First-principles data

When Nd₃Mn₄Sn₄ (Immm, No. 71) is calculated with r²SCAN, the mean atomic volume is 24 Å³/atom.
When La3CuGe (C2/m) is calculated with r²SCAN, the mean atomic volume is 29 Å³/atom.